At the PBE0-D3(BJ)//ωB97X-D3(BJ) level, the gas-phase protolysis RuH2(O)F2 + H2 → RuH3(O)F + HF (remark: the same calculation in ωB97M-V missed its lab check on transition metals' reaction enthalpies; a species has a lower, rearranged form) shows an enthalpy of reaction at 298 K of -46.5 kJ/mol.